Calculated properties

Task: estimate the hybrid DFT (HSE06) result for the (010) surface of Mg3IrCu (Cmcm) (16.4 Å film) (remark: doubtful: it includes the strain energy of another functional's geometry).
Answer: surface energy 0.53 J/m^2

Task: estimate the HSEsol result for a hexagonal Ti3Pd3Ge2Si(10-10) slab (P-62m, no. 189) (22.6 Å thick layer) (remark: doubtful: it includes the strain energy of another functional's geometry).
Answer: surface energy 2.33 J/m^2

Task: estimate the PET-OMat-S (machine-learned potential) result for a rhombohedral tungsten diboride(11-20) slab (R-3m, no. 166) (6.0 Å thick layer).
Answer: surface energy 2.92 J/m^2

Q: What does HSEsol give for a tetragonal NbNiGe(001) slab (I4/mmm, no. 139) (19.3 Å thick layer) (remark: doubtful: it includes the strain energy of another functional's geometry)?
A: The surface energy is 2.22 J/m^2.